Simulation summary

When ε-Ag2V4O11 is calculated with r2SCAN meta-GGA, the B/G is 2.63, the longitudinal speed of sound is 5.28 km s⁻¹, the S-wave velocity VS is 2.65 km s⁻¹, the average speed of sound is 2.97 km s⁻¹, the Debye temperature is 387 K and the theoretical minimum κL is 1.1 W m-1 K-1.

When GeAsTe2 in Pmmm is calculated with r2SCAN+rVV10 (remark: metallic, and in good metals electrons carry most of the heat), the B/G is 2.31, the longitudinal speed of sound is 3.84 km s⁻¹, the S-wave velocity VS is 2.01 km s⁻¹, the average speed of sound is 2.25 km s⁻¹, the Debye temperature is 227 K and the theoretical minimum κL is 0.50 W m-1 K-1.

When SrNiIn6 in P4/mmm is calculated with r2SCAN meta-GGA (remark: metallic, and in good metals electrons carry most of the heat), the B/G is 2.18, the longitudinal speed of sound is 3.56 km s⁻¹, the S-wave velocity VS is 1.90 km s⁻¹, the average speed of sound is 2.12 km s⁻¹, the Debye temperature is 217 K and the theoretical minimum κL is 0.48 W m-1 K-1.

When Zr6PtZn in I4/mmm is calculated with r2SCAN meta-GGA (remark: metallic, and in good metals electrons carry most of the heat), the B/G is 2.78, the longitudinal speed of sound is 4.57 km s⁻¹, the S-wave velocity VS is 2.25 km s⁻¹, the average speed of sound is 2.53 km s⁻¹, the Debye temperature is 273 K and the theoretical minimum κL is 0.67 W m-1 K-1.

When Mn6ZnGeN2 in P4/mmm is calculated with r2SCAN meta-GGA (remark: metallic, and in good metals electrons carry most of the heat), the B/G is 1.70, the longitudinal speed of sound is 5.47 km s⁻¹, the S-wave velocity VS is 3.14 km s⁻¹, the average speed of sound is 3.49 km s⁻¹, the Debye temperature is 446 K and the theoretical minimum κL is 1.2 W m-1 K-1.

When Mg4HfAu5 in P4/mmm is calculated with r2SCAN meta-GGA (remark: metallic, and in good metals electrons carry most of the heat), the B/G is 2.76, the longitudinal speed of sound is 3.54 km s⁻¹, the S-wave velocity VS is 1.75 km s⁻¹, the average speed of sound is 1.97 km s⁻¹, the Debye temperature is 224 K and the theoretical minimum κL is 0.57 W m-1 K-1.

We ran r2SCAN+U on Y2MnPdO6 in P2_1/c and found that its B/G is 2.53, its longitudinal speed of sound is 6.75 km s⁻¹, its S-wave velocity VS is 3.44 km s⁻¹, its average speed of sound is 3.85 km s⁻¹, its Debye temperature is 507 K and its theoretical minimum κL is 1.5 W m-1 K-1.

When DyMn2Ge2 in I4/mmm is calculated with r2SCAN meta-GGA (remark: metallic, and in good metals electrons carry most of the heat), the B/G is 1.68, the longitudinal speed of sound is 4.48 km s⁻¹, the S-wave velocity VS is 2.58 km s⁻¹, the average speed of sound is 2.87 km s⁻¹, the Debye temperature is 326 K and the theoretical minimum κL is 0.78 W m-1 K-1.